DFT results

* LaGa6 (P4/nbm), (101) surface, 9.4 Å film: HSE06 density of states within about 0.2 eV of the Fermi level 0.279 states/eV per atom